DFT results

[transition-state theory on HSE06-D3(BJ)//r2SCAN+rVV10] methylated amorphous SiO2 (a model of SiOCH), with 2.8 Si-CH3 and 1.4 OH per nm², reaction O-H* + Ru(C6H6)(chd) → O-Ru(C6H6)(chd·H)* (Ru(C6H6)(chd) = (benzene)(1,3-cyclohexadiene)ruthenium) at a full inhibitor layer of (dimethylamino)trimethylsilane (bound by SiMe3(NMe2) + H* → SiC3H9* + C2H7N; 0.7 per nm²), 1.45 nm² cell, gas at 10 Pa (remark: not checked against measurements; one patch of a glass that a learned potential made; the slab may have a lower form; with estimated vibrations): Arrhenius activation energy of the reaction from the adsorbed state (250 °C) = 1.84 eV, log10 of the rate constant of the reaction from the adsorbed state in s⁻¹ (250 °C) = -6.1, log10 of the reverse rate constant in s⁻¹ (250 °C) = 2.5, log10 of the forward rate per site in s⁻¹, ignoring the reverse reaction (250 °C) = -13.9
[r2SCAN] InGaZnO4 (amorphous, quench rate = 3 K/ps), O atom (bonded to 1 In, 1 Ga and 2 Zn; 2.98 Å from the defect) at an O vacancy (charge +2; the missing O was bonded to 1 In, 1 Ga and 2 Zn; nearest metals Zn at 2.1 Å, Zn at 2.2 Å, Ga at 2.2 Å, In at 2.3 Å and Ga at 2.9 Å) (remark: such values missed their lab check; a learned potential made the glass): quadrupole coupling C_Q of ¹⁷O = -1.57 MHz, field-gradient asymmetry η = 0.58